Crystal & Space group & System & Method & Remark & Vacuum work function [eV] & experiment \\
\hline
FeGaMnNi & F-43m, No. 216 & (110) surface plane, d_slab = 4.0 Å & DFT-HSE06 & - & 4.06 & - \\
CaNi4Sn2 & I4/mcm, No. 140 & (101) surface plane, d_slab = 10.9 Å & DFT-HSE06 & - & 3.89 & - \\
Pd3Te2 & R32, No. 155 & (0001) surface plane, d_slab = 5.3 Å & DFT-PBEsol & - & 4.64 & - \\
Ta5Cu4Ge4 & I4/m & (101) surface, 10.3 Å film & r2SCAN+SOC & - & 4.27 & - \\
Mn3Ni & P63/mmc, No. 194 & (0001) surface plane, d_slab = 5.9 Å & DFT (LDA) & doubtful & 4.95 & - \\
Pt & - & (111) surface plane, d_slab = 9.0 Å & DFT-HSE06 & - & 5.83 & work function = 5.85 eV (single crystal, (111) face, UPS) \\
RhCo & - & (110) film, about 9 Å thick ({100} on the underlying cubic axes), with Nb for the outermost Co & DFT-HSE06 & doubtful & 4.84 & - \\
MoV & - & (001) surface slab, approx. thickness: 12 Å, orientation: {100} (parent cubic basis) & DFT (LDA) & - & 4.33 & - \\
IrNiTaZn & I-4m2, No. 119 & (100) surface plane, d_slab = 3.9 Å & DFT-HSE06 & doubtful & 4.22 & - \\
Mg2Sn5 & P4/mbm, No. 127 & (100) surface plane, d_slab = 10.4 Å & EV93 & - & 3.54 & - \\
ordered Mg0.5Zn0.5Zr2 & P4/mmm, No. 123 & (110) surface plane, d_slab = 4.4 Å & DFT-PBEsol & - & 3.73 & - \\
NiSbTe & P213, No. 198 & (001) surface plane, d_slab = 12.5 Å & DFT (LDA) & - & 4.79 & - \\
AgCrTe2 & R-3m, No. 166 & (11-20) surface plane, d_slab = 3.9 Å & DFT-PBEsol & - & 4.93 & - \\
Mo5Ta3 & I4/mmm, No. 139 & (100) surface plane, d_slab = 9.0 Å & DFT-PBEsol & - & 4.63 & - \\
AsPtSr & I41md, No. 109 & (110) surface plane, d_slab = 13.6 Å & DFT-PBEsol & - & 3.61 & - \\
Ag3MnSe4 & I-42m, No. 121 & (100) surface plane, d_slab = 11.7 Å & r2SCAN+rVV10 & - & 5.79 & - \\
AlCo2Mo & Fm-3m, No. 225 & (110) surface plane, d_slab = 4.1 Å & DFT-r2SCAN & - & 4.78 & - \\
AuCa4Pt & - & (101) surface slab, ~12 Å thick ({111} of the parent cubic lattice), outermost Ca replaced by Mg & DFT-PBEsol & - & 3.78 & - \\
Al2Ga3Y & P-3m1, No. 164 & (11-20) surface plane, d_slab = 11.3 Å & DFT-r2SCAN & - & 4.10 & - \\
Ge2Ni6Si & P-62m, No. 189 & (10-10) surface plane, d_slab = 11.1 Å & DFT-HSE06 & - & 4.88 & - \\
Hf3Co2Au3 & P-62m & (10-10) surface, 12.0 Å film & DFT-HSE06 & - & 3.80 & - \\
FeGaSc4 & C2/c, No. 15 & (010) surface plane, d_slab = 11.5 Å & DFT-HSE06 & - & 3.33 & - \\
Sc4SrZn5 & P4/mmm, No. 123 & (110) surface plane, d_slab = 9.6 Å & DFT-r2SCAN & - & 3.49 & - \\
NiAs-type AlP & P63/mmc & (11-20) surface, 5.4 Å film & DFT-r2SCAN & - & 5.68 & - \\
Ba8AuIn2 & C2/m & (001) surface, 22.7 Å film & DFT-PBEsol & doubtful: the cells may differ in a second way, such as a distortion that only some of them made, so their differences needn't come from the stated change & 2.20 & - \\
Ti4N3 & I4/mmm & (100) surface, 8.4 Å film & r2SCAN+D3(BJ) & - & 2.93 & - \\
NbS4Te2W2 & Cm, No. 8 & freestanding sheet, thickness of 2 layers & DFT-r2SCAN & - & 5.48 & - \\
In3Ir2Sc3 & - & (10-10) surface slab, roughly 13 angstroms thick, using the ordered phase's crystallographic axes, outermost scandium atoms replaced by magnesium & DFT-HSE06 & doubtful: this k-mesh is coarse for a metal & 3.83 & - \\
MoSe4Ta & - & Cl substituting for Se (next to 3 Ta) in a sheet, 1 of 24 replaced & DFT-PBEsol & - & 5.18 & - \\
ordered ZrIn0.5Al0.5 & P4/mmm, No. 123 & (110) surface plane, d_slab = 6.5 Å & DFT-PBEsol & - & 3.84 & - \\
PSe2Y3 & - & (10-10) surface slab, ~14 Å thick ({211} of the parent cubic lattice), outermost Y replaced by La & HISS & - & 2.74 & - \\
As2PPd8 & C2/m, No. 12 & (100) surface plane, d_slab = 13.5 Å & DFT-PBEsol & - & 4.77 & - \\